[hybrid DFT (HSE06)] Sr2HfTe4 (space group Pbam): unit-cell parameter a = 8.238 Å, length of lattice vector b = 13.40 Å, unit-cell edge length c = 4.439 Å, crystal density = 5.856 g/cc, ⟨dNN⟩ = 2.996 Å, smallest interatomic separation = 2.851 Å
[DFT (PBEsol)] BaInP, (100) thin film, ca. 8 Å thick, in the ordered crystal's own setting, outermost Ba sites occupied by Sr (remark: doubtful): work function φ = 3.7 eV